First-principles data

Compound; Symmetry; System; Theory; Frequency at which the normalised accumulated lattice thermal conductivity reaches 50% [cm^-1]; Frequency at which the normalised accumulated lattice thermal conductivity reaches 90% [cm^-1]
Ga4SnO7; Pmn2_1; at a temperature of 300 K; r2SCAN; 39; 167
AlTe; C2/m; at a temperature of 600 K; r2SCAN+rVV10; 40; 84